r2SCAN meta-GGA run on low-density a-InGaZnO₄ (ρ = 5.53 g/cm³), 15 O atoms (those within 4 Å of the defect) at an O vacancy holding two H (charge 0; as two H on metals; the missing O was bonded to 2 In, 1 Ga and 1 Zn; nearest metals Ga at 1.7 Å, Zn at 2.1 Å, In at 2.5 Å, In at 2.8 Å and Ga at 2.9 Å) (remark: not checked against measurements; a learned potential made the glass) finished: average O 1s XPS binding-energy shift (initial-state approximation, referenced to the same atoms without the defect) = -0.10 eV
RPBE on PBEsol geometries run on elemental ruthenium (P6₃/mmc), P replacing Ru at the 1/3⟨11-20⟩(0001) edge dislocation, b = 1/3⟨11-20⟩, line direction ⟨1-100⟩, slip plane (0001), one defect per 9.3 Å of dislocation line (remark: the same calculation in r2SCAN missed its lab check in other metals) finished: defect–dislocation binding energy, positive for attraction = 2.06 eV
HSE06 on r2SCAN geometries run on amorphous 2:1:2 indium-gallium-zinc oxide, O atom (neighbours Ga at 1.86 Å (which has 4 O), Zn at 2.11 Å (4 O), Zn at 2.30 Å (5 O), In at 2.39 Å (6 O); 2.46 Å from the defect) at interstitial H (charge 0; as H on metal; nearest metals Zn at 1.7 Å, Ga at 2.0 Å, In at 2.9 Å, In at 3.0 Å and Ga at 3.2 Å) (remark: a learned potential made the glass; the structure isn't a minimum in HSE06; this form is never the stable one in HSE06) finished: s-orbital spin population in the atom's PAW sphere = 0.005 electrons, p contribution to the atom's net spin in its projector augmented-wave (PAW) sphere = 0.149 electrons
RPBE//rev-vdW-DF2 run on the reaction AlBrCl3* → AlBrCl2* + Cl* on Al/Sc-terminated Al3Sc(111) (remark: this method puts whole depositions too far uphill) finished: reaction energy at infinite separation of the adsorbed species = -0.54 eV
DFT (PBEsol) run on polar orthorhombic (Pca21) HfO2 with Ce on 6.25% of the cation sites, (001) film at -1% biaxial strain, one quasi-random Hf30Ce2O64 cell, uniform polarization reversal with the polar and spacer layers swapping roles (remark: the same calculation in r2SCAN+rVV10 missed its lab check; real films switch at far lower fields) finished: intrinsic coercive field for forward switching, from the steepest slope of the energy path = 16.5 MV/cm, backward-switching intrinsic E_c, from the steepest gradient of the energy–polarization path = 16.5 MV/cm
rev-vdW-DF2 run on (100) face of bare copper, ordered monolayer of the amine C8H19N (R-NH2 → RNH2*, R = octyl), 3.94 molecules/nm², 1 per cell (remark: this kind of calculation missed its lab check; such tilts were far too large) finished: inclination of the molecular tails to the surface normal = 49 deg
PBE0-D3(BJ) run on gas-phase reaction VOCl3 + HF → VOFCl2 + HCl (remark: not checked against measurements) finished: ΔH(298 K) of reaction = -6.0 kJ/mol, entropy change of the reaction at 298 K and 1 bar = 11 J/(mol K)
PBEsol ΔSCF on r2SCAN+rVV10 geometries run on amorphous SiO₂ with a surface OH density of 4.1 nm⁻², C atom (in a molecule with no bond to the surface; bonded to 2 H, C and Si) of intact adsorbed Si(nPr)Cl3, surface coverage 0.69 nm⁻² (remark: not checked against measurements; one small patch, and a learned potential made the glass; the surface is metastable, as it has a lower form) finished: core-level C 1s binding-energy shift (relative to C bonded to 2 H, C and Si in gaseous Si(nPr)Cl3) = -0.83 eV